First-principles data

crystal; case; method; remark; formation energy (against Ir(CH2CHCHCH2)Cp(g)) [eV]
Ir(CH2CHCHCH2)Cp adsorbed on Ir(111) precovered with 1.9 (Cp) per nm²; surface cell area 1.61 nm²; optB88-vdW//rev-vdW-DF2; "the same calculation in rev-vdW-DF2 missed its lab check on clean surfaces; the layer has a lower arrangement that the search missed"; -1.11